Computed values

bare TiN(100), diethylzinc adsorbed on a full inhibitor layer of aniline (bound by aniline → C6H6N* + ½ H2; 4.5 per nm²), 1.78 nm² cell, gas at 10 Pa; transition-state theory on r²SCAN+rVV10 (remark: not checked against measurements; with estimated vibrations); log10 of the equilibrium fractional coverage by the intact molecule at 250 °C, ignoring reactions -8.9
amorphous HfO2 with 6.7 OH per nm², H2O adsorbed on a full inhibitor layer of aniline (bound by aniline + OH* → C6H6N* + H2O; 4.2 per nm²), 1.19 nm² cell, gas at 10 Pa; transition-state theory on ωB97M-V//r²SCAN+rVV10 (remark: r2SCAN+rVV10 missed its lab check on layers' densities and losses; one patch of a glass that a learned potential made); log10 of the equilibrium fractional coverage by the intact molecule at 250 °C, ignoring reactions -2.8
a-SiO<sub>2</sub> (4.1 OH/nm²), MoO2Cl2 adsorbed on a full inhibitor layer of benzoic acid (bound by PhCOOH + OH* → C7H5O2* + H2O; 3.4 per nm²), 1.45 nm² cell, gas at 10 Pa; transition-state theory on rev-vdW-DF2//r²SCAN+rVV10 (remark: not checked against measurements; one patch of a glass that a learned potential made; the slab has a lower form; with estimated vibrations); log10 of the equilibrium fractional coverage by the intact molecule at 400 °C, ignoring reactions -10.7
clean (110) surface of tungsten, tetrakis(dimethylamido)hafnium adsorbed on a full inhibitor layer of (dimethylamino)dimethyl(3,3,3-trifluoropropyl)silane (bound by SiMe2(C2H4CF3)(NMe2) → SiC6H13NF3* + CH3*; 1.3 per nm²), less one molecule per cell,, 1.48 nm² cell, gas at 10 Pa; transition-state theory on rev-vdW-DF2//r²SCAN+rVV10 (remark: not checked against measurements; with estimated vibrations); log10 of the equilibrium fractional coverage by the intact molecule at 250 °C, ignoring reactions 0.0